Within DFT (r2SCAN), BaNi₃Si₂ [C2/m] is found to have a volume of 17 Å3/atom.